Computed values

sphalerite SeZn, beryllium substituting for zinc, electrically neutral / PBEsol (partly with r2SCAN force constants) + T-matrix (remark: not checked against measurements; a lower structure may have been missed; this charge state may not be the stable one) / resonant phonon-scattering frequency 3.0 THz
SnO2:As (P42/mnm, 4.17% of the Sn sublattice, [As] = 1.1×10²¹ cm⁻³), periodic neutral impurities, r2SCAN lattice of the undoped host, spin-orbit coupling neglected / LAK on r2SCAN geometries (remark: the same calculation in HSE06 missed its lab check; the mass is rough, as the band is strongly mixed) / optical effective mass of the electrons 0.437 m_e / unscreened plasma energy 1.90 eV
(001) face of silicon (2×1 structure, rest of the surface covered with H), band of the antisymmetric Si-H stretch of SiH3 bonded to Si (2 modes per cell) at the reacting site after the step Si2H6(g) → SiH3* + SiH3* (at the two atoms of one dimer (bare Si and bare Ge)), 2.4 nm² supercell / rev-vdW-DF2 (remark: the product may have lower forms) / mean length of the stretching bonds 1.498 Å
HfSiO4/Si(001), Hf atom (bonded to 5 O at 1.94 to 2.22 Å; 6.9 Å into the amorphous HfSiO4 from the interface) in a stack / DFT-HSE06 (remark: one small model of the interface) / intrinsic-atomic-orbital (IAO) charge of Hf (ground state) 1.67 e
gaseous PbCl, name: lead monochloride / r2SCAN-D4//ωB97X-D3(BJ) (remark: not checked against measurements) / vertical ionization energy 7.54 eV / adiabatic ionization energy 7.48 eV / vertical electron affinity 1.16 eV / adiabatic electron affinity 1.32 eV / anion vertical detachment energy 1.38 eV
CO2(ads) → CO(ads) + O(ads) on Ir(111) at a CH precoverage of 3.9 nm⁻², 1.03 nm² surface supercell / harmonic transition-state theory on rev-vdW-DF2 (remark: this method missed its lab check on clean surfaces' barriers) / log10 of the forward rate constant in s⁻¹ (200 °C) 2.8 / log10 of the forward rate constant in s⁻¹ (300 °C) 4.2 / log10 of the forward rate constant in s⁻¹ (400 °C) 5.1 / log10 of the backward rate constant in s⁻¹ (300 °C, per site at unit coverages) 2.9 / log10 of the reaction probability per collision from the gas (300 °C, if the layer doesn't block it) -8.0
gas-phase dissociative ionization e⁻ + InCl(NMe2)2 → InCl(NMe2) + NMe2⁺ + 2 e⁻ / B2GP-PLYP-D3(BJ)//ωB97X-D3(BJ) (remark: not checked against measurements; a ground state's spin is unsure; the ion is taken intact, though it has a lower isomer) / thermochemical threshold energy at 0 K 11.01 eV
perovskite SrTiO3 with 1 Sc for Ti and 1 F for O in 4 formula units, lowest arrangement found, stress-free, space group P1, pseudocubic axes a ≤ b ≤ c / PBEsol on r2SCAN+rVV10 geometries (remark: not checked against measurements) / mean Born effective charge of Sc along a 5.08 e / mean Born effective charge of Sc along b 3.92 e / mean Born effective charge of Sc along c 5.39 e / mean Born effective charge of O along a -3.08 e / mean Born effective charge of O along b -2.71 e / mean Born effective charge of O along c -3.04 e
hydrogenated amorphous carbon (a-C:H) with 36% H (modelled as C96H54), one H2 molecule, at one cell's lowest site, centred 2.8 Å from the nearest atom of the undisturbed glass, closest contact H to H 2.56 Å / PBE0-D3(BJ) on r2SCAN+rVV10 geometries (remark: not checked against measurements; the glass is a bond-switching model) / solution energy (from the free gas, negative if bound) -0.14 eV
amorphous multicomponent oxide with In, Ga and Zn cations in a mole ratio of 1:3:2, O atom (neighbours Ga at 1.84 Å (which has 3 O), Zn at 2.15 Å (4 O), In at 2.40 Å (6 O), In at 2.44 Å (6 O); 2.35 Å from the defect) at an O vacancy (charge +1; the missing O was bonded to 1 In and 3 Ga; nearest metals Ga at 1.6 Å, Ga at 1.8 Å, Ga at 2.3 Å, In at 2.4 Å and Ga at 3.2 Å) / LAK on r2SCAN geometries (remark: not checked against measurements; a learned potential made the glass; this form is never the stable one in HSE06) / isotropic ¹⁷O hyperfine coupling -48.6 MHz / principal ¹⁷O hyperfine value (smallest in size) -32.9 MHz / principal ¹⁷O hyperfine value (middle in size) -33.4 MHz / principal ¹⁷O hyperfine value (largest in size) -79.4 MHz
tin-doped wurtzite Zn0.67Mg0.33O (2.08% of the cation sites) with 2.08% compensating cation vacancies, no applied stress, one SQS realization with cell contents Zn30Mg16SnO48 / DFT-r2SCAN (remark: the same calculation in HSE06 missed its lab check) / calculated band gap (counting any defect levels) 1.59 eV
reaction HMe-amd* → Me-amd* + H* on Al/Co-terminated CoAl(110), HMe-amd: N,N'-dimethylacetamidine, Me-amd: N,N'-dimethylacetamidinate / harmonic transition-state theory on r2SCAN+rVV10//rev-vdW-DF2 (remark: the same calculation in rev-vdW-DF2 missed its lab check on barriers; the slab's lower magnetic state isn't used) / log10 of the forward rate constant in s⁻¹ (200 °C) 7.8 / log10 of the forward rate constant in s⁻¹ (300 °C) 8.9 / log10 of the forward rate constant in s⁻¹ (400 °C) 9.7 / log10 of the backward rate constant in s⁻¹ (300 °C, per site at unit coverages) 0.7 / log10 of the reaction probability per collision from the gas (300 °C) 0.0